First-principles data

Q: What does r²SCAN give for an O atom (bonded to 2 In and 2 Zn; 3.83 Å from the defect) at an O vacancy (charge +2; the missing O was bonded to 1 In, 1 Ga and 1 Zn; nearest metals Zn at 2.2 Å, Ga at 3.0 Å, Zn at 3.4 Å, In at 3.4 Å and Zn at 3.4 Å) in low-density amorphous InGaZnO4 (5.24 g/cm³) (remark: not checked against measurements; a learned potential made the glass; the structure isn't a minimum in HSE06; includes a lasting rearrangement of the glass; without the cell's charged background, about 0.2 eV higher per unit of positive charge; with the core hole its sign may differ)?
A: The O 1s binding energy shift in the initial-state approximation, relative to the O mean in the pristine film is -0.18 eV and the O 1s binding energy shift in the initial-state approximation, relative to the same atom without the defect is 0.02 eV.

Q: What does r2SCAN-D4//ωB97X-D3(BJ) give for gaseous CoCp(CNMe) (name: (cyclopentadienyl)(methyl isocyanide)cobalt) (remark: not checked against measurements)?
A: The adiabatic ionization energy is 6.39 eV, the electron affinity E(optimized neutral) − E(optimized anion) is 0.71 eV and the VDE (anion) is 1.08 eV.

Q: What does harmonic transition-state theory on r2SCAN+rVV10//rev-vdW-DF2 give for the reaction Al(N(CH3)2)2(EtCp)* → Al(N(CH3)2)2* + (EtCp)* on Al/Ni-terminated NiAl(110) (remark: the same calculation in rev-vdW-DF2 missed its lab check on barriers; an earlier saddle may be higher)?
A: The log10 kf(200 °C) in s⁻¹ is 8.5, the log10 kf(300 °C) in s⁻¹ is 9.5, the log10 kf(400 °C) in s⁻¹ is 10.2, the lg(k_rev/s⁻¹) at 300 °C, site-normalised, unit coverages is 6.3 and the common logarithm of the reaction probability per molecule striking the surface from the gas at 300 °C is 0.0.

Q: What does HSE06 give for a B atom occupying a Si lattice site adjacent to a P atom occupying a Si lattice site in α-quartz silica [#154] (charge -1, spin 1/2, about C1 symmetry, nucleus: O with 1 P at 1.61 Å and 1 Si at 1.62 Å, 1.61 Å from the atom with the most spin, the higher in isotropic coupling's size of 2 such) (remark: this charge is never the stable one)?
A: The net p-electron spin within the atom's projector augmented-wave sphere is 0.018 electrons.

Q: What does PBEsol (partly with r2SCAN force constants) + T-matrix and Boltzmann transport give for a H atom occupying an As lattice site in gallium arsenide (charge state +2, off-center H, free-carrier scattering neglected, defect concentration 1×10²⁰ cm⁻³) (remark: the same calculation in r2SCAN missed its lab check on dopants that give free carriers; the defect's scattering is probably a little low; rough, as an atom is too loosely held to be harmonic)?
A: The relative decrease in lattice thermal conductivity κL at room temperature is 70 % and the increase in thermal resistivity at room temperature is 65 m K/kW.

Q: What does transition-state theory on r2SCAN+rVV10 give for the reaction [C4H3S]* + Ru(tmm)(CO)3 → [C4H3S]Ru(tmm)(CO)2* + CO (Ru(tmm)(CO)3 = tricarbonyl(trimethylenemethane)ruthenium) at a full inhibitor layer of thiophene (bound by thiophene → C4H3S* + ½ H2; 3.9 per nm²), less one molecule per cell, on bare TiN(100) (1.78 nm² cell, gas at 10 Pa) (remark: not checked against measurements; an unconfirmed saddle; with estimated vibrations)?
A: The Arrhenius activation energy Ea with the adsorbed state as initial state, T = 250 °C is 2.17 eV, the log10 of the prefactor of the reaction from the adsorbed state in s⁻¹ at 250 °C is 13.1, the log10(k/s⁻¹) from the adsorbed state at 250 °C is -7.8 and the log10 of the reaction probability per impingement at T = 250 °C is -13.5.

Q: What does r2SCAN with HSE06 band edges give for F on O's site in MgAl2O4 spinel [Fd-3m] (in the growth that favours it most, with chemical potentials relative to the elements of -5.4 eV for F and -5.51 eV for O) (remark: not checked against measurements)?
A: The formation energy at the VBM for charge state +1 is -3.87 eV, the formation energy at the VBM for charge state -1 is 10.05 eV and the defect formation energy with EF halfway between the VBM and CBM is -0.28 eV.

Task: estimate the r2SCAN on r2SCAN+rVV10 geometries result for a vacancy of oxygen at the 180-degree domain wall on (100) in polar orthorhombic (Pca21) HfO2 (defect of charge +2 at the 3-coordinated O site (0.25, 0.75, 0.25) in paraelectric parent coordinates, one per 51 Å² of wall, tetragonal pattern unreversed, polar layers unshifted) (remark: not checked against measurements; the defect changes its form as the wall passes; a layer can be half reversed, so the wall's places are only nominal; the wall slides freely from some places; the fixed cell favours places midway through a step; the wall is held partway through a step, so it depends on the defects' spacing; uncorrected for its images' field, which can attract the wall).
Answer: energy of attraction between the defect and the domain wall (negative if they repel) 0.584 eV

Task: estimate the r2SCAN + Landauer transport result for the Σ3 asymmetric tilt grain boundary in face-centred cubic copper that joins an (77-5) plane to an (-1 -1 11) plane about the [1-10] tilt axis (remark: this method missed its lab check; may depend on the cell's size).
Answer: resistance-area product 0.121 fΩ m², average reflection probability R 11.9 % and Landauer G/A 0.9853 ×10¹⁵ S/m²

Task: estimate the a collision-limit estimate on ωB97M-V//PBE0-D3(BJ) result for the gas-phase reaction AlMe2Cl(NMe3) → AlMe2Cl + NMe3 (remark: not checked against measurements).
Answer: log10 of the upper limit to the high-pressure-limit rate constant (s⁻¹) at 200 °C 4.2, log10 of the upper limit to the high-pressure-limit rate constant (s⁻¹) at 300 °C 6.7 and log10 of the upper limit to the high-pressure-limit rate constant (s⁻¹) at 400 °C 8.4

Task: estimate the r2SCAN+rVV10 result for tetragonal (P42/nmc) HfO2 with Si on 6.25% of the cation sites, with the dopants filling adjacent cation planes in turn, normal to the polar phase's b axis (stress-free, Hf30Si2O64 cell) (remark: not checked against measurements).
Answer: short lattice constant of the pseudocubic cell 5.029 angstrom, bpc (apc ≤ bpc ≤ cpc) 5.034 angstrom and longest cell edge in the pseudocubic setting 5.145 angstrom

Task: estimate the RPBE ΔSCF on r2SCAN+rVV10 geometries result for a Cl atom (in C3H7Cl2Si; bonded to Si, and to Ru of the surface; one of 2 alike) of reacted Si(nPr)Cl3 (split into C3H7Cl2Si (on Ru) and Cl (on Ru)) on Ru(0001) (clean surface) (at a coverage of 0.99/nm²) (remark: its lab check passed, but had no case like this; other products may be lower).
Answer: chlorine 2p3/2 electron binding energy below the Fermi level after calibration against a single experimental peak 199.14 eV